First-principles data

V₁₅Rh (Pm3̄m, No. 221) by HISS => density of states within about 0.4 eV of the Fermi level 1.093 states/eV per atom
VMnRuZn (F4̄3m, No. 216), Al substituting for Zn, 1 in 8 by DFT-PBEsol (remark: doubtful) => density of states within about 0.4 eV of the Fermi level 0.713 states/eV per atom, spin polarisation near the Fermi level -65.85 %, net spin moment of the cell 14.09 μB, largest spin moment on one atom 2.189 μB
YFePd6 (P4/mmm), neutral Y vacancy, 32-atom cell by DFT-PBEsol => density of states within about 0.4 eV of the Fermi level 0.867 states/eV per atom, spin polarisation near the Fermi level -15.80 %, net spin moment of the cell 16.99 μB, largest spin moment on one atom 3.367 μB
CaCu₂Si (R3̄m, No. 166), (112̄0) facet, 4.1 Å film by DFT (LDA) => work function 4.03 eV